Calculated properties

r²SCAN+rVV10 predicts that HfS₂ in P3̄m1, no. 164 (1T, uniaxial stress, tensile along [21̄1̄0], other stress components fully relaxed) (remark: past the first instability in r2SCAN+rVV10) has a Hf-S bond length (most elongated bond of this type) under a tensile strain of 15% of 2.655 Å, a Hf-S bond length (most elongated bond of this type) under a tensile strain of 17.5% of 2.678 Å, a Hf-S bond length (most elongated bond of this type) under a tensile strain of 20% of 2.703 Å, a Hf-S bond length (most elongated bond of this type) under a tensile strain of 22.5% of 2.729 Å, a Hf-S bond length (most elongated bond of this type) under a tensile strain of 23.8% of 2.741 Å and a Hf-S bond length (most elongated bond of this type) under a tensile strain of 25% of 2.752 Å.